Simulation summary

MnF2 in P-3m1, start: HSE06
functional: spin-polarised G₀W₀@HSE06
onset of empty d states above E_C in HSE06-based G0W0: 2.77 eV

Mg2CrP2O8 in P-1, No. 2
functional: r²SCAN+U
calculated band gap E_g: 2.5 eV

CsGeCl3 in P212121
functional: r²SCAN+rVV10
formation enthalpy: -1.6 eV atom⁻¹

Ge2Sb2Te4Se in P3m1, No. 156
functional: r²SCAN+D4
calculated offset of the lowest direct gap above the band gap E_g in a free-standing single layer: 0.07 eV
monolayer ionization potential: 5.05 eV
vacuum potential step across an isolated monolayer: 0.52 eV
calculated ΔE_g (free-standing 1L − bulk): 0.28 eV
total magnetic moment per area of an isolated single layer: 0 μB per nm²

LuO2H2Br in P21/m, No. 11
functional: HSE06
calculated band gap E_g: 5.4 eV

YLi2RbF6 in P21/m, No. 11
functional: r²SCAN
formation enthalpy: -3.6 eV atom⁻¹

AgTlI2 in I4/mcm, No. 140
functional: HSE06
calculated lowest direct bandgap: 2.02 eV

Al4PtNi5 in R-3m, No. 166, ISPIN = 1
functional: r²SCAN
calculated band gap E_g: 0.0 eV

Fe4TlS5 in C2/m, No. 12
functional: r²SCAN
net spin moment: 0.0 μB per atom

rubidium orthoborate in Cmcm, No. 63, ISPIN = 1
functional: PBE
volume per atom: 23 Å³ per atom

Mo5SiC4 in P-6m2, No. 187
functional: r²SCAN
net spin moment: 0.0 μB per atom

TiP2Se3S3 in P-1
functional: HSE06
calculated lowest direct bandgap: 2.08 eV

CsCdAuO2 in Cmme
functional: HSE06
calculated lowest direct bandgap: 2.57 eV

IrFe3Y2 in R-3m, No. 166
functional: PBE
volume per atom: 17 Å³ per atom

La3PbSe3 in C2, No. 5
functional: HSE06
calculated lowest direct bandgap: 0.51 eV

MnRbP in P4/nmm, No. 129
functional: a test of r²SCAN's magnetic order (no splitting calculated)
average altermagnetic spin splitting (HSE06): 0.000 eV

Fe5Tl3O10 in R3, No. 146
functional: r²SCAN+U
net spin moment: 0.3 μB per atom

Ba(OH)2·H2O in Cm, No. 8
functional: r²SCAN+rVV10
volume per atom: 10 Å³ per atom

ScCsSe2 in R-3m, No. 166
functional: r²SCAN+rVV10
volume per atom: 29 Å³ per atom

OsMgGe2 in P42/mnm, No. 136
functional: r²SCAN
volume per atom: 18 Å³ per atom

MoCo2Cl7 in Cmcm, No. 63
functional: PBE
calculated band gap E_g: 0.5 eV

RbAuTe in Pmma
functional: r²SCAN
density ρ: 6.12 g/cc
E_coh per atom: 2.94 eV atom⁻¹

ZrMn4As2 in P42/mnm, double counting: fixed, kelvin: 600
functional: PBEsol+DMFT at 600 K with a fixed double counting, paramagnetic
energy gap from paramagnetic DMFT: 0.0 eV
maximum persistent local magnetic moment along one axis in the paramagnetic state (DMFT): 2.2 μ_B
largest unscreened (instantaneous) local moment along one axis within DMFT: 2.86 μ_B

Al8Cr in R-3, No. 148
functional: r²SCAN
maximum local moment m_max: 2.87 μ_B
saturation magnetic polarisation J_s: 0.00 T
abs(P(E_F)): 0.0 %
energy gain of the FM state over the most stable alternative spin configuration: -112 meV per magnetic atom